Relaxed structures from a DFT study of K on Al's site in GaAl7N8 (Cm)

They can include metastable forms and reference structures, such as a clean host or a free molecule. Learned potentials proposed many of the starting structures, and made any amorphous part.

A periodic cell (Al27Ga4KN32, charge -2), relaxed in r2SCAN:
64
Lattice="-5.0094 -6.2314 -5.3961 5.0094 -6.2314 5.3961 -5.0098 -6.2314 5.3975" pbc="T T T"
Al -5.107 -7.815 -2.715
Al -2.452 -9.369 -1.837
N -4.367 -9.322 -1.847
K -2.636 -6.23 -1.813
Al -2.45 -3.09 -1.837
N -6.953 -9.286 -0.053
Ga -9.997 -12.461 0.004
N -6.915 -12.461 0.011
Ga -5.012 -9.331 -0.011
N -1.895 -9.33 -0.009
N -1.893 -3.13 -0.01
N -1.794 -6.231 0.398
N -4.37 -10.933 0.861
Al -2.51 -10.888 0.858
N 0.625 -10.875 0.932
Al -7.476 -10.846 0.879
N 0.633 -7.857 0.947
N -4.39 -7.75 0.93
N 0.634 -4.603 0.947
N 0.625 -1.585 0.931
Al -2.472 -7.787 0.971
Al -2.47 -4.673 0.971
N -6.731 -14.35 2.492
N -6.729 -10.571 2.491
N -1.983 -14.091 2.63
N -1.982 -10.831 2.63
Al -4.956 -14.044 2.671
Al -4.955 -10.879 2.672
Al -0.097 -10.876 2.682
Al -5.013 -7.787 2.712
Al 0 -7.8 2.706
Al -0.001 -4.66 2.706
N -1.887 -7.821 2.774
N -1.888 -4.64 2.775
N -4.342 -12.462 3.55
N 0.644 -9.369 3.549
N -4.398 -15.607 3.62
Al -2.533 -15.571 3.594
Al -2.302 -12.461 3.592
N -0.043 -12.462 3.604
Al -2.532 -9.352 3.596
N -4.396 -9.315 3.619
N -4.367 -6.229 3.56
Al -2.472 -6.231 3.601
N 0.585 -6.23 3.591
Al 2.489 -6.23 3.605
N -1.941 -9.405 5.345
Al -4.999 -15.575 5.4
Ga -4.974 -12.461 5.411
Al -0.096 -12.461 5.44
Ga 0 -9.361 5.386
Al -4.997 -9.349 5.399
Al -0.003 -6.23 5.393
N 3.077 -6.23 5.392
N -1.987 -12.462 5.492
Al -2.512 -14.028 6.338
Al -2.511 -10.895 6.338
N 0.621 -10.942 6.327
Al -2.467 -7.845 6.274
N 0.64 -7.757 6.256
Al 2.499 -7.803 6.254
N -1.893 -13.96 8.123
N -1.893 -10.962 8.123
Al -0.003 -10.904 8.107

A periodic cell (Al27Ga4KN32, atomic moments summing to 1.4 μB), relaxed in r2SCAN with forces of up to 0.14 eV/Å left:
64
Lattice="-5.0094 -6.2314 -5.3961 5.0094 -6.2314 5.3961 -5.0098 -6.2314 5.3975" pbc="T T T"
Al -5.087 -7.791 -2.705
Al -2.494 -9.408 -1.811
N -4.38 -9.323 -1.848
N -4.868 -6.231 -1.794
K -2.433 -6.23 -1.756
Ga -10.014 -12.461 0.002
N -6.916 -12.461 0.024
N -6.959 -9.301 -0.041
Ga -5.018 -9.329 -0.017
N -1.9 -9.327 -0.015
N -1.9 -3.133 -0.015
N -1.785 -6.23 0.474
Al -7.518 -10.86 0.843
N -4.375 -10.928 0.865
Al -2.505 -10.9 0.864
N 0.61 -10.874 0.928
N 0.62 -7.851 0.942
N -4.402 -7.745 0.924
N 0.62 -4.609 0.941
N 0.611 -1.585 0.928
Al -2.524 -7.861 0.997
Al -2.523 -4.6 0.996
N -6.749 -14.369 2.491
N -6.749 -10.554 2.492
N -1.978 -14.071 2.646
N -1.977 -10.852 2.646
Al -4.916 -14.064 2.66
Al -4.916 -10.858 2.661
Al -0.077 -10.901 2.692
Al -5.012 -7.774 2.711
Al 0.008 -7.801 2.714
Al 0.007 -4.658 2.713
N -1.884 -7.801 2.757
N -1.885 -4.659 2.757
N -4.404 -12.461 3.546
N 0.629 -9.368 3.548
N -4.398 -15.609 3.61
Al -2.523 -15.572 3.593
Al -2.368 -12.461 3.585
Al -2.524 -9.351 3.593
N -4.398 -9.313 3.61
Al 2.515 -9.284 3.585
N -4.37 -6.23 3.564
Al -2.484 -6.23 3.616
N 0.585 -6.229 3.59
Al 2.485 -6.23 3.598
Al -5.001 -15.582 5.395
Ga -4.894 -12.462 5.423
Al -0.092 -12.461 5.409
N -1.95 -9.39 5.355
Ga -0.008 -9.363 5.379
Al -5.001 -9.341 5.395
Al 0.001 -6.23 5.392
N 3.066 -6.23 5.382
N -1.992 -12.462 5.453
Al -2.508 -7.831 6.238
Al -2.512 -14.025 6.322
Al -2.511 -10.898 6.321
N 0.608 -10.946 6.321
N 0.635 -7.764 6.261
Al 2.504 -7.792 6.261
N -1.894 -13.971 8.103
N -1.894 -10.952 8.103
Al -0.003 -10.917 8.107

A periodic cell (Al27Ga4KN32, charge +2, atomic moments summing to 1.4 μB), relaxed in r2SCAN:
64
Lattice="-5.0094 -6.2314 -5.3961 5.0094 -6.2314 5.3961 -5.0098 -6.2314 5.3975" pbc="T T T"
Al -5.099 -7.857 -2.741
Al -2.504 -9.444 -1.783
N -4.377 -9.326 -1.843
N -4.874 -6.23 -1.792
K -2.502 -6.231 -1.793
N -6.911 -12.461 0.018
N -6.95 -9.311 -0.025
Ga -5.01 -9.338 -0.01
N -1.897 -9.333 -0.006
N -1.897 -3.127 -0.006
N -1.805 -6.23 0.448
Al -7.533 -10.873 0.799
N -4.368 -10.929 0.878
Al -2.498 -10.911 0.867
N 0.61 -10.876 0.924
N -4.393 -7.752 0.922
N 0.634 -7.843 0.937
N 0.633 -4.616 0.937
N 0.61 -1.584 0.924
Al -2.518 -7.87 1.001
Al -2.518 -4.59 1.001
N -6.756 -14.38 2.482
N -6.756 -10.544 2.482
Al -4.892 -14.068 2.661
N -1.971 -14.03 2.677
Al -4.892 -10.855 2.662
N -1.971 -10.893 2.677
Al -0.089 -10.834 2.655
Al -4.995 -7.776 2.718
Al 0.013 -7.787 2.708
Al 0.013 -4.673 2.708
N -1.877 -7.812 2.754
N -1.877 -4.648 2.753
N -4.391 -15.6 3.609
Al -2.515 -15.573 3.605
N -4.463 -12.461 3.551
Al -2.506 -12.461 3.594
N 0.632 -9.365 3.554
N -4.391 -9.323 3.609
Al -2.515 -9.35 3.605
Al 2.505 -9.248 3.614
N -4.361 -6.23 3.563
Al -2.474 -6.23 3.599
N 0.596 -6.23 3.593
Al 2.493 -6.23 3.592
Al -4.999 -15.569 5.393
Ga -4.913 -12.461 5.442
N -1.974 -12.461 5.413
Al -4.999 -9.354 5.393
N -1.94 -9.381 5.371
Ga 0 -9.353 5.386
Al 0.011 -6.23 5.391
N 3.069 -6.23 5.378
Al -0.09 -12.461 5.489
Al -2.523 -7.819 6.196
Al -2.503 -14.029 6.32
Al -2.504 -10.894 6.32
N 0.616 -10.939 6.318
N 0.642 -7.762 6.274
Al 2.511 -7.78 6.263
N -1.879 -13.981 8.098
N -1.879 -10.942 8.098
Al 0.014 -10.916 8.114
Ga -0.001 -12.462 10.781

A periodic cell (Al27Ga4KN32, charge +2, atomic moments summing to 2.9 μB), relaxed in r2SCAN:
64
Lattice="-5.0094 -6.2314 -5.3961 5.0094 -6.2314 5.3961 -5.0098 -6.2314 5.3975" pbc="T T T"
Al -5.099 -7.856 -2.741
Al -2.504 -9.444 -1.783
N -4.378 -9.326 -1.843
N -4.872 -6.23 -1.792
K -2.5 -6.231 -1.79
N -6.911 -12.461 0.018
N -6.95 -9.311 -0.025
Ga -5.01 -9.338 -0.01
N -1.897 -9.333 -0.006
N -1.897 -3.126 -0.006
N -1.805 -6.23 0.45
Al -7.533 -10.873 0.799
N -4.368 -10.929 0.877
Al -2.499 -10.911 0.867
N 0.61 -10.877 0.924
N -4.393 -7.752 0.922
N 0.634 -7.844 0.937
N 0.634 -4.616 0.937
N 0.61 -1.584 0.924
Al -2.518 -7.87 1.002
Al -2.518 -4.59 1.002
N -6.756 -14.38 2.482
N -6.756 -10.544 2.482
Al -4.893 -14.068 2.661
N -1.971 -14.029 2.677
Al -4.893 -10.855 2.661
N -1.971 -10.893 2.677
Al -0.089 -10.835 2.655
Al -4.996 -7.776 2.718
Al 0.014 -7.787 2.708
Al 0.013 -4.673 2.708
N -1.877 -7.812 2.754
N -1.877 -4.647 2.754
N -4.392 -15.6 3.609
Al -2.516 -15.572 3.605
N -4.464 -12.461 3.551
Al -2.506 -12.461 3.594
Al -2.515 -9.35 3.605
N 0.632 -9.366 3.553
N -4.391 -9.323 3.609
Al 2.505 -9.247 3.613
N -4.361 -6.23 3.562
Al -2.474 -6.23 3.599
N 0.597 -6.23 3.593
Al 2.493 -6.23 3.592
Al -4.999 -15.569 5.393
Ga -4.913 -12.461 5.442
N -1.974 -12.461 5.412
Al -4.999 -9.354 5.393
N -1.94 -9.381 5.371
Ga 0 -9.353 5.386
Al 0.011 -6.23 5.391
N 3.069 -6.23 5.378
Al -0.09 -12.461 5.489
Al -2.523 -7.819 6.196
Al -2.503 -14.029 6.319
Al -2.504 -10.894 6.32
N 0.616 -10.939 6.318
N 0.641 -7.762 6.273
Al 2.511 -7.78 6.263
N -1.879 -13.981 8.097
N -1.879 -10.942 8.097
Al 0.014 -10.916 8.114
Ga -0.001 -12.462 10.78

A periodic cell (Al27Ga4KN32, charge -1, atomic moments summing to 0.7 μB), relaxed in r2SCAN with forces of up to 0.11 eV/Å left:
64
Lattice="-5.0094 -6.2314 -5.3961 5.0094 -6.2314 5.3961 -5.0098 -6.2314 5.3975" pbc="T T T"
Al -5.102 -7.81 -2.712
Al -2.472 -9.391 -1.819
N -4.372 -9.324 -1.848
N -4.997 -6.23 -1.793
K -2.563 -6.228 -1.797
Ga -10.006 -12.462 0.003
N -6.916 -12.462 0.014
N -6.954 -9.292 -0.044
Ga -5.012 -9.327 -0.014
N -1.898 -9.328 -0.009
N -1.897 -3.132 -0.009
N -1.788 -6.231 0.417
Al -7.496 -10.854 0.856
N -4.376 -10.93 0.863
Al -2.511 -10.892 0.862
N 0.619 -10.875 0.931
N 0.627 -7.854 0.944
N -4.39 -7.748 0.928
N 0.627 -4.607 0.944
N 0.619 -1.585 0.931
Al -2.487 -7.81 0.979
Al -2.487 -4.651 0.979
N -6.737 -14.361 2.493
N -6.736 -10.559 2.491
N -1.982 -14.087 2.637
N -1.982 -10.836 2.636
Al -4.931 -14.049 2.671
Al -4.929 -10.873 2.671
Al -0.093 -10.881 2.684
Al -5.009 -7.78 2.71
Al 0.002 -7.799 2.708
Al 0.002 -4.662 2.708
N -1.887 -7.814 2.768
N -1.887 -4.646 2.768
N 0.638 -9.368 3.549
N -4.399 -15.608 3.616
Al -2.53 -15.573 3.595
N -4.365 -12.461 3.551
Al -2.307 -12.461 3.591
Al -2.53 -9.351 3.595
N -4.399 -9.314 3.616
Al 2.537 -9.299 3.578
N -4.368 -6.23 3.563
Al -2.476 -6.23 3.603
N 0.586 -6.23 3.591
Al 2.488 -6.23 3.603
Al -5 -15.576 5.399
Ga -4.945 -12.462 5.415
Al -0.093 -12.461 5.433
N -1.945 -9.399 5.352
Ga -0.003 -9.364 5.383
Al -5 -9.347 5.399
Al -0.002 -6.23 5.392
N 3.071 -6.23 5.39
N -1.987 -12.461 5.479
Al -2.513 -14.024 6.331
Al -2.513 -10.898 6.331
N 0.62 -10.944 6.324
Al -2.486 -7.838 6.254
N 0.634 -7.761 6.26
Al 2.499 -7.799 6.258
N -1.891 -13.966 8.113
N -1.891 -10.957 8.113
Al 0 -10.911 8.107

A periodic cell (Al27Ga4KN32, charge +1, atomic moments summing to 2.1 μB), relaxed in r2SCAN with forces of up to 0.21 eV/Å left:
64
Lattice="-5.0094 -6.2314 -5.3961 5.0094 -6.2314 5.3961 -5.0098 -6.2314 5.3975" pbc="T T T"
Al -5.089 -7.836 -2.728
Al -2.493 -9.424 -1.8
N -4.375 -9.327 -1.844
N -4.872 -6.23 -1.793
K -2.499 -6.23 -1.767
N -6.911 -12.461 0.022
N -6.953 -9.304 -0.034
Ga -5.013 -9.336 -0.014
N -1.896 -9.333 -0.009
N -1.896 -3.127 -0.008
N -1.796 -6.23 0.458
Al -7.52 -10.866 0.827
N -4.372 -10.928 0.874
Al -2.501 -10.907 0.866
N 0.612 -10.877 0.925
N 0.626 -7.846 0.94
N -4.395 -7.75 0.92
N 0.626 -4.614 0.94
N 0.611 -1.583 0.926
Al -2.517 -7.866 1
Al -2.517 -4.594 1
N -6.758 -14.365 2.494
N -6.758 -10.558 2.494
Al -4.917 -14.066 2.661
N -1.967 -14.043 2.666
Al -4.917 -10.857 2.661
N -1.967 -10.88 2.666
Al -0.08 -10.855 2.668
Al -5.002 -7.774 2.712
Al 0.012 -7.793 2.712
Al 0.012 -4.667 2.712
N -1.879 -7.807 2.756
N -1.879 -4.653 2.756
N -4.395 -15.604 3.607
Al -2.518 -15.571 3.599
N -4.441 -12.462 3.551
Al -2.477 -12.461 3.586
Al -2.518 -9.352 3.599
N 0.634 -9.365 3.552
N -4.394 -9.319 3.606
Al 2.516 -9.268 3.597
N -4.362 -6.23 3.562
Al -2.475 -6.23 3.61
N 0.593 -6.23 3.592
Al 2.491 -6.23 3.593
Al -4.996 -15.576 5.393
Ga -4.908 -12.462 5.434
N -1.979 -12.462 5.422
N -1.944 -9.387 5.362
Ga -0.004 -9.356 5.382
Al -4.996 -9.347 5.393
Ga -5.006 -6.23 5.388
Al 0.007 -6.23 5.392
N 3.069 -6.23 5.379
Al -0.092 -12.462 5.461
Al -2.511 -7.826 6.223
Al -2.507 -14.026 6.317
Al -2.508 -10.897 6.316
N 0.615 -10.942 6.316
N 0.637 -7.764 6.27
Al 2.508 -7.783 6.263
N -1.884 -13.974 8.095
N -1.884 -10.949 8.095
Al 0.008 -10.917 8.108

A periodic cell (Al27Ga4KN32, charge -2), relaxed in r2SCAN:
64
Lattice="-5.0094 -6.2314 -5.3961 5.0094 -6.2314 5.3961 -5.0098 -6.2314 5.3975" pbc="T T T"
Al -4.995 -7.773 -2.707
N -4.37 -9.344 -1.893
Al -2.505 -9.329 -1.846
N -4.404 -6.217 -1.796
Al -2.472 -6.217 -1.738
Al -2.447 -3.124 -1.737
N -6.82 -9.036 -0.197
N -1.988 -9.267 -0.075
Ga -4.987 -9.35 -0.014
Al -0.096 -9.312 -0.029
Al -5.002 -6.231 0.013
Ga -0.01 -6.24 0.001
N -1.952 -6.255 0.072
N -1.89 -3.083 0.074
K -7.67 -10.938 0.924
N -4.345 -10.942 0.923
Al -2.294 -10.895 0.901
N -0.071 -10.872 0.92
Al -2.533 -7.801 0.904
N 0.633 -7.842 0.909
N -4.391 -7.738 0.939
Al -2.485 -4.666 0.912
N 0.61 -4.642 0.914
N 0.644 -1.568 0.911
N -1.873 -13.966 2.648
N -1.879 -7.853 2.641
N -6.901 -13.995 2.688
Al -5.003 -14.015 2.699
Al -4.945 -10.909 2.74
Al -0.108 -10.901 2.747
Al -5.001 -7.789 2.7
Al 0.011 -7.809 2.687
N -1.896 -4.67 2.705
Al -0.002 -4.67 2.693
N -1.99 -10.9 2.805
N -6.726 -10.907 3.105
N 0.621 -6.231 3.531
Al 2.492 -6.24 3.549
N -4.407 -15.578 3.596
Al -2.478 -15.525 3.558
N -4.354 -12.508 3.588
Al -2.487 -12.48 3.636
N 0.64 -9.36 3.561
N -4.387 -9.3 3.623
Al -2.515 -9.329 3.63
Al -2.442 -6.29 3.562
N -4.363 -6.229 3.558
N -1.72 -6.566 5.188
N 2.979 -6.289 5.326
N -1.888 -12.412 5.427
N -1.944 -9.402 5.42
Al -5.003 -9.337 5.403
Ga -0.004 -9.346 5.404
Al 0.062 -6.258 5.371
Ga 4.93 -6.266 5.363
Al -2.47 -13.993 6.273
Al -2.506 -10.911 6.313
N 0.634 -10.936 6.322
Al -2.456 -7.812 6.263
N 0.637 -7.788 6.339
Al 2.496 -7.777 6.303
N -1.889 -14.031 8.09
N -1.876 -10.905 8.095
Al 0.026 -10.905 8.101

A periodic cell (Al27Ga4KN32, atomic moments summing to 1.4 μB), relaxed in r2SCAN with forces of up to 0.22 eV/Å left:
64
Lattice="-5.0094 -6.2314 -5.3961 5.0094 -6.2314 5.3961 -5.0098 -6.2314 5.3975" pbc="T T T"
Al -5 -7.785 -2.712
N -4.368 -9.351 -1.889
Al -2.493 -9.35 -1.847
N -4.422 -6.23 -1.795
Al -2.531 -6.297 -1.727
N -6.815 -8.961 -0.233
N -1.986 -9.303 -0.056
Ga -4.917 -9.327 -0.031
Al -0.082 -9.33 -0.019
N -1.952 -6.245 0.048
Ga -0.007 -6.24 0.005
N -1.889 -3.101 0.055
K -7.45 -10.852 0.946
N -4.419 -10.944 0.919
Al -2.393 -10.9 0.899
N 0.142 -10.867 0.921
Al -2.519 -7.803 0.906
N 0.617 -7.839 0.915
N -4.388 -7.736 0.933
Al -2.494 -4.671 0.912
N 0.608 -4.648 0.918
N 0.628 -1.586 0.915
N -1.887 -7.838 2.65
N -6.909 -14.004 2.687
Al -5.011 -14.02 2.697
N -1.88 -13.986 2.663
Al -0.085 -10.905 2.723
Al -4.999 -7.793 2.701
Al -0.001 -7.804 2.693
N -1.903 -4.676 2.709
Al -0.003 -4.681 2.695
Al -4.872 -10.911 2.751
N -1.984 -10.902 2.758
N -6.74 -10.912 3.15
Al -2.53 -15.545 3.496
N -4.38 -6.237 3.547
N 0.619 -6.238 3.547
N -4.422 -15.581 3.594
N -4.361 -12.503 3.582
Al -2.485 -12.477 3.62
N 0.626 -9.357 3.561
N -4.391 -9.318 3.621
Al -2.505 -9.329 3.618
Al -2.481 -6.282 3.55
Al 2.497 -6.229 3.565
Al 2.505 -9.289 3.683
N -1.765 -6.55 5.209
Al 0.005 -12.454 5.41
N -1.893 -12.421 5.411
N -1.95 -9.399 5.407
Al -4.997 -9.343 5.409
Ga -0.009 -9.35 5.409
Al 0.059 -6.28 5.361
N 2.993 -6.264 5.351
Ga 4.966 -6.251 5.375
Al -2.519 -13.936 6.314
Al -2.513 -10.908 6.316
N 0.631 -10.937 6.32
Al -2.492 -7.831 6.28
N 0.639 -7.783 6.337
Al 2.504 -7.777 6.301
N -1.895 -14.037 8.089
N -1.88 -10.914 8.09
Al 0.015 -10.912 8.095

A periodic cell (Al27Ga4KN32, charge +2, atomic moments summing to 2.9 μB), relaxed in r2SCAN with forces of up to 0.25 eV/Å left:
64
Lattice="-5.0094 -6.2314 -5.3961 5.0094 -6.2314 5.3961 -5.0098 -6.2314 5.3975" pbc="T T T"
Al -4.998 -7.781 -2.704
N -4.365 -9.342 -1.877
Al -2.49 -9.358 -1.835
N -4.411 -6.222 -1.801
Al -2.527 -6.307 -1.704
N -6.824 -8.974 -0.226
Ga -4.916 -9.307 -0.035
N -1.975 -9.339 -0.022
Al -0.09 -9.272 -0.05
Al -4.989 -6.216 0.019
Ga 0.01 -6.231 0.01
N -1.934 -6.248 0.057
N -1.877 -3.1 0.057
K -7.503 -10.912 0.914
N -4.495 -10.94 0.919
Al -2.53 -10.899 0.896
N 0.144 -10.869 0.922
Al -2.511 -7.802 0.916
N 0.629 -7.845 0.914
N -4.38 -7.738 0.933
Al -2.483 -4.67 0.917
N 0.622 -4.643 0.919
N 0.628 -1.564 0.917
N -6.901 -14.001 2.695
Al -4.998 -14.012 2.696
N -1.874 -13.986 2.673
N -1.975 -10.902 2.704
Al -5 -7.794 2.699
N -1.877 -7.832 2.674
Al 0.012 -7.805 2.688
N -1.892 -4.669 2.725
Al 0.014 -4.674 2.694
Al -4.888 -10.908 2.77
Al -0.096 -10.902 2.792
N -6.759 -10.91 3.145
Al -2.535 -15.539 3.475
Al -2.504 -6.27 3.481
N -4.42 -15.584 3.599
N -4.359 -12.496 3.583
Al -2.486 -12.474 3.611
N 0.634 -9.358 3.554
N -4.392 -9.316 3.62
Al -2.511 -9.337 3.606
N -4.385 -6.225 3.562
N 0.623 -6.242 3.55
Al 2.503 -6.22 3.557
Al 2.507 -9.272 3.695
N -1.752 -6.6 5.177
Ga 4.93 -6.295 5.349
N -1.877 -12.425 5.394
N -1.93 -9.383 5.388
Ga 0.013 -9.364 5.412
Al -4.988 -9.345 5.412
Al 0.124 -6.289 5.355
N 2.987 -6.232 5.372
Al -2.515 -13.909 6.323
Al -2.501 -10.908 6.3
N 0.644 -10.935 6.326
Al -2.51 -7.891 6.321
N 0.642 -7.788 6.33
Al 2.511 -7.783 6.31
N -1.891 -14.032 8.093
N -1.884 -10.907 8.082
Al 0.004 -10.906 8.087

A periodic cell (Al27Ga4KN32, charge -1, atomic moments summing to 0.7 μB), relaxed in r2SCAN with forces of up to 0.21 eV/Å left:
64
Lattice="-5.0094 -6.2314 -5.3961 5.0094 -6.2314 5.3961 -5.0098 -6.2314 5.3975" pbc="T T T"
Al -4.982 -7.769 -2.709
N -4.375 -9.347 -1.883
Al -2.5 -9.337 -1.843
N -4.411 -6.222 -1.79
Al -2.483 -6.21 -1.761
Al -2.464 -3.14 -1.735
N -6.778 -8.92 -0.248
N -1.994 -9.288 -0.062
Ga -4.895 -9.341 -0.013
Al -0.108 -9.325 -0.014
Al -4.992 -6.22 0.011
Ga -0.019 -6.242 0.001
Al 0.005 -3.114 0.008
N -1.955 -6.256 0.057
N -1.891 -3.095 0.075
K -7.557 -10.826 0.791
N -4.389 -10.942 0.92
Al -2.321 -10.899 0.912
N 0.027 -10.874 0.921
Al -2.524 -7.798 0.901
N 0.622 -7.847 0.918
N -4.392 -7.738 0.937
Al -2.487 -4.675 0.911
N 0.608 -4.655 0.92
N 0.636 -1.581 0.915
N -1.889 -7.854 2.64
N -6.906 -14.007 2.692
Al -5.012 -14.015 2.703
N -1.869 -13.97 2.669
Al -4.983 -10.908 2.748
Al -0.083 -10.901 2.736
Al -4.998 -7.797 2.71
Al -0.001 -7.812 2.703
N -1.898 -4.679 2.722
Al 0.003 -4.683 2.699
N -1.976 -10.899 2.788
N -6.771 -10.906 3.048
Al -2.515 -15.529 3.479
N 0.624 -6.238 3.547
N -4.409 -15.584 3.61
N -4.365 -12.501 3.587
Al -2.498 -12.46 3.623
N 0.629 -9.356 3.574
N -4.393 -9.316 3.623
Al -2.517 -9.337 3.628
Al -2.456 -6.31 3.563
N -4.368 -6.235 3.563
Al 2.496 -6.245 3.573
N -1.737 -6.577 5.203
N -1.887 -12.428 5.417
N -1.948 -9.414 5.421
Ga -0.01 -9.344 5.41
Al 0.058 -6.279 5.374
N 2.992 -6.282 5.351
Ga 4.95 -6.261 5.38
Al -2.512 -13.929 6.332
Al -2.509 -10.916 6.321
N 0.632 -10.933 6.327
Al -2.471 -7.825 6.274
N 0.644 -7.79 6.349
Al 2.504 -7.786 6.303
N -1.89 -14.037 8.1
N -1.881 -10.916 8.103
Al 0.02 -10.915 8.104

A periodic cell (Al27Ga4KN32, charge +1, atomic moments summing to 2.1 μB), relaxed in r2SCAN with forces of up to 0.31 eV/Å left:
64
Lattice="-5.0094 -6.2314 -5.3961 5.0094 -6.2314 5.3961 -5.0098 -6.2314 5.3975" pbc="T T T"
Al -4.998 -7.781 -2.705
N -4.366 -9.344 -1.877
Al -2.49 -9.356 -1.838
N -4.413 -6.222 -1.799
Al -2.52 -6.293 -1.718
N -6.829 -8.981 -0.218
Ga -4.94 -9.314 -0.034
N -1.969 -9.334 -0.032
Al -0.079 -9.282 -0.045
Al -4.994 -6.22 0.017
Ga 0.003 -6.233 0.01
N -1.941 -6.249 0.054
N -1.88 -3.098 0.057
K -7.502 -10.905 0.923
N -4.466 -10.938 0.917
Al -2.514 -10.9 0.896
N 0.146 -10.867 0.922
Al -2.512 -7.805 0.909
N 0.625 -7.84 0.917
N -4.383 -7.742 0.93
Al -2.486 -4.67 0.916
N 0.616 -4.645 0.921
N 0.63 -1.571 0.917
N -6.903 -14.007 2.693
Al -5.001 -14.014 2.693
N -1.875 -13.982 2.666
N -1.972 -10.9 2.716
Al -4.998 -7.792 2.698
N -1.883 -7.838 2.658
Al 0.005 -7.802 2.692
N -1.894 -4.672 2.718
Al 0.009 -4.677 2.699
Al -4.905 -10.909 2.759
Al -0.09 -10.9 2.779
N -6.758 -10.91 3.138
Al -2.521 -15.539 3.495
Al -2.483 -6.278 3.52
N -4.416 -15.58 3.595
N -4.362 -12.495 3.583
Al -2.486 -12.475 3.611
N 0.631 -9.356 3.56
N -4.394 -9.319 3.617
Al -2.509 -9.332 3.61
N -4.378 -6.229 3.557
N 0.625 -6.24 3.554
Al 2.505 -6.224 3.561
Al 2.513 -9.287 3.685
N -1.759 -6.578 5.195
N -1.882 -12.422 5.398
N -1.938 -9.396 5.395
Ga 0.002 -9.354 5.412
Al -4.99 -9.345 5.411
Al 0.079 -6.285 5.358
Ga 4.947 -6.287 5.352
N 3 -6.237 5.368
Al -2.511 -13.929 6.315
Al -2.505 -10.911 6.307
N 0.639 -10.934 6.322
Al -2.495 -7.861 6.298
N 0.644 -7.782 6.33
Al 2.512 -7.781 6.307
N -1.89 -14.03 8.094
N -1.88 -10.91 8.086
Al 0.013 -10.907 8.09

A periodic cell (Al27Ga4KN32, charge -2), relaxed in r2SCAN:
64
Lattice="-5.0094 -6.2314 -5.3961 5.0094 -6.2314 5.3961 -5.0098 -6.2314 5.3975" pbc="T T T"
Al -4.977 -7.815 -2.663
N -4.372 -9.398 -1.869
Al -2.49 -9.347 -1.818
Al -2.475 -6.258 -1.781
Al -2.425 -3.085 -1.776
N -4.257 -6.559 -1.6
N -1.895 -9.355 -0.01
N -6.93 -9.302 -0.03
Ga -5.008 -9.319 -0.046
Al -4.97 -6.289 0.028
Ga -0.011 -6.238 0.042
Al 0 -3.1 0.046
N -1.929 -6.233 0.051
N -1.872 -3.116 0.063
N -4.492 -10.932 0.832
Al -7.448 -10.908 0.863
Al -2.61 -10.899 0.868
Al -2.494 -7.807 0.915
N 0.617 -7.839 0.929
Al -2.51 -4.671 0.906
N 0.637 -4.639 0.921
N 0.618 -1.569 0.932
N -4.373 -7.812 0.974
N -6.891 -14.043 2.677
Al -5.028 -14.009 2.689
N -1.886 -14.004 2.706
N -6.879 -10.908 2.703
Al -4.848 -10.907 2.703
N -2.504 -10.897 2.693
K -0.098 -10.879 2.694
Al -5.022 -7.787 2.7
N -1.879 -7.812 2.711
Al 0.036 -7.755 2.73
N -1.905 -4.667 2.702
Al -0.007 -4.665 2.684
N -4.412 -15.548 3.516
N -4.373 -6.253 3.492
Al -2.519 -15.568 3.587
N -4.469 -12.525 3.624
Al -2.584 -12.481 3.61
Al -2.613 -9.322 3.609
Al -2.493 -6.237 3.592
N 0.598 -6.166 3.565
Al 2.491 -6.234 3.579
N -4.506 -9.284 3.661
N 0.815 -8.989 3.771
Al -4.973 -15.582 5.326
Ga -4.987 -6.217 5.344
N -1.895 -12.462 5.392
N -1.95 -9.347 5.386
Ga 0.028 -9.299 5.411
N -1.871 -6.276 5.369
Al 0.005 -6.248 5.356
N 3.055 -6.22 5.385
N -4.214 -17.101 5.902
Al -2.498 -14.02 6.299
Al -2.48 -10.907 6.293
N 0.609 -10.938 6.306
Al -2.499 -7.783 6.299
Al 2.509 -7.777 6.305
N 0.63 -7.702 6.362
N -1.873 -13.983 8.068
N -1.879 -10.91 8.09
Al 0.018 -10.907 8.087

A periodic cell (Al27Ga4KN32, atomic moments summing to 1.5 μB), relaxed in r2SCAN with forces of up to 0.32 eV/Å left:
64
Lattice="-5.0094 -6.2314 -5.3961 5.0094 -6.2314 5.3961 -5.0098 -6.2314 5.3975" pbc="T T T"
Al -4.999 -7.823 -2.662
N -4.383 -9.401 -1.858
Al -2.503 -9.348 -1.819
Al -2.476 -6.286 -1.77
Al -2.333 -3.077 -1.763
N -4.283 -6.535 -1.619
N -1.967 -12.451 -0.007
N -1.912 -9.353 -0.008
N -6.942 -9.314 -0.028
Ga -5.006 -9.321 -0.036
Al -4.997 -6.288 0.024
N -1.926 -6.235 0.042
Ga -0.007 -6.231 0.022
Al 0.007 -3.115 0.049
N -1.876 -3.112 0.056
Al -7.366 -10.91 0.854
N -4.496 -10.935 0.861
Al -2.604 -10.898 0.899
Al -2.517 -7.801 0.904
N 0.617 -7.848 0.932
Al -2.502 -4.677 0.907
N 0.631 -4.651 0.927
N 0.613 -1.572 0.938
N -4.394 -7.801 0.975
K 0.09 -10.806 2.646
N -6.883 -14.044 2.68
Al -5.016 -14.014 2.693
N -1.893 -14.01 2.704
N -6.94 -10.909 2.707
Al -4.904 -10.912 2.707
N -2.342 -10.895 2.691
Al -5.014 -7.788 2.705
N -1.9 -7.814 2.701
Al -0.027 -7.696 2.676
N -1.904 -4.676 2.703
Al -0.008 -4.673 2.69
N -4.403 -15.571 3.537
N -4.376 -6.238 3.521
Al -2.502 -15.566 3.575
N -4.451 -12.511 3.603
Al -2.549 -12.457 3.598
Al -2.604 -9.351 3.595
Al -2.488 -6.242 3.584
N 0.6 -6.201 3.582
Al 2.498 -6.215 3.58
N -4.508 -9.307 3.651
N 0.804 -8.945 3.799
Al -5.035 -15.51 5.298
Ga -5.041 -6.292 5.331
N -1.904 -12.465 5.399
N -1.964 -9.349 5.388
N -1.885 -6.27 5.372
Al -0.001 -6.242 5.373
Ga -0.03 -9.321 5.489
N -4.221 -17.104 5.842
Al -2.492 -14.016 6.299
Al -2.49 -10.917 6.299
N 0.61 -10.943 6.299
Al -2.505 -7.787 6.305
Al 2.517 -7.779 6.319
N 0.628 -7.724 6.339
N -1.88 -13.985 8.087
N -1.884 -10.905 8.093
Al 0.006 -10.91 8.08
